First-principles data

With DFT (PBEsol), we obtain for tetragonal Cs<sub>2</sub>CaBr<sub>2</sub>I<sub>2</sub> (I4/mmm) a heat of formation of -1.95 eV atom⁻¹.
Calculations on cubic NaAgTe (F-43m) with RPA@r²SCAN yield a heat of formation of -0.60 eV atom⁻¹.